DFT results

| Compound | Space group | Case | Method | Calculated energy gap [eV] | experiment |
|---|---|---|---|---|---|
| hexagonal TiB2 | - | +2.4% axial strain in the [11-20] direction | hybrid DFT (HSE06) | 0.0 | unstrained TiB2 (P6/mmm): band gap 0 eV (a metal, no gap) |
| La4CoAg2 | C2/m | - | DFT (PBEsol) | 0.0 | - |
| RuIrCo4 | C2/m | - | hybrid DFT (HSE06) | 0.0 | - |
| Cu2MnSbS4 | Fmm2 | uud spin arrangement | WC | 0.0 | - |
| MnNi5Zn6 | Immm | - | rMS-RPBEl | 0.0 | - |
| ZnPb3Se2Te2 | R3m | - | hybrid DFT (HSE06) | 1.0 | - |
| H4Hg2As2BrCl | Pmm2 | - | DD-r²SCANH | 3.5 | - |
| FeCuSi | Cmcm | at 16 GPa | DFT (r2SCAN) | 0.0 | - |
| ScAgZnAl | F-43m | at the lattice parameters of ScCuZnAl | DFT (r2SCAN) | 0.0 | - |
| Mn2Ir | C2/m | - | DFT-LDA | 0.0 | - |
| L10 PtNi | - | - | hybrid DFT (HSE06) | 0.0 | Pt0.5Ni0.5 (alloy, disordered fcc, Fm-3m): band gap 0 eV (a metal, no gap) |
| Nb2MoReSe8 | P3m1 | -2% biaxial strain in the (0001) plane | MN12-SX | 0.0 | - |